r2SCAN meta-GGA predicts that an In atom (bonded to 5 O; 3.23 Å from the defect) at an O vacancy holding two H (charge +2; as one H on metal and a hydroxyl; the missing O was bonded to 2 In and 1 Zn; nearest metals Zn at 1.9 Å, In at 2.0 Å, In at 2.3 Å, In at 3.2 Å and In at 3.4 Å) in amorphous InZnO_x (In/Zn = 1/1) (remark: not checked against measurements; a learned potential made the glass; without the cell's charged background, about 0.2 eV higher per unit of positive charge; with the core hole its sign may differ) has an In 1s XPS binding energy shift (initial-state approximation) referenced to the mean of all In sites in the defect-free film of 0.32 eV and an initial-state indium 1s core-electron binding energy minus that of the same atom without the defect of 0.20 eV.

r2SCAN meta-GGA gives an In atom (neighbours O at 2.07, 2.08, 2.09, 2.16 and 2.57 Å; nearest metal Zn at 3.03 Å; 3.21 Å from the defect) at interstitial H (charge +1; as a hydroxyl; nearest metals Ga at 2.3 Å, Ga at 2.5 Å, In at 3.2 Å, Ga at 3.4 Å and In at 3.5 Å) in a-InGaZnO4 obtained at a quenching rate of 270 K ps⁻¹ (remark: not checked against measurements; a learned potential made the glass; includes a lasting rearrangement of the glass; without the cell's charged background, about 0.2 eV higher per unit of positive charge; with the core hole its sign may differ) an In 1s XPS binding energy shift (initial-state approximation) referenced to the mean of all In sites in the defect-free film of 0.72 eV and an initial-state indium 1s core-electron binding energy minus that of the same atom without the defect of 0.38 eV.